cesium beryllium antimonide (Cs4BeSb2) (space group R-3m) | r²SCAN | volume 51.0 Å³/atom
La5YAu4Cd2 intermetallic (space group I4mm), keeping the La5YAu4Zn2 lattice | r²SCAN+SOC | electronic density of states near the Fermi level (within about 0.4 eV) 0.812 states/eV per atom